When ZrSiO4 (zircon, I41/amd) is measured, the formation enthalpy is -2033.4 kJ/mol (298 K). According to r2SCAN+D3(BJ), ZrSiO4 [Cmmm] has a formation energy of -3.12 eV per atom. According to GGA-PBE, AlIn3N4 [Pm-3m] (on the lattice of ScIn3N4) has a mean distance to the nearest neighbour of 2.334 Å and a mean distance from the Al site to its 6 nearest neighbours of 2.334 Å.